r2SCAN + spin-orbit coupling predicts that monoclinic FePt8Ga2 [No. 12] has a magnetic anisotropy constant of 0.030 MJ/m³ and a magnetic anisotropy energy of 0.030 meV per magnetic atom.